{"compound": "amorphous InGaZnO₄ with a low mass density of 5.24 g cm⁻³", "system": "O atom (bonded to 1 In, 1 Ga and 1 Zn; 3.04 Å from the defect) at an O vacancy (charge 0; the missing O was bonded to 1 In and 2 Zn; nearest metals In at 1.7 Å, Zn at 1.7 Å, Zn at 2.9 Å, Ga at 3.1 Å and Ga at 3.3 Å)", "method": "HSE06 on r2SCAN geometries", "remark": "such values missed their lab check; a learned potential made the glass", "C_Q(¹⁷O) [MHz]": 4.30}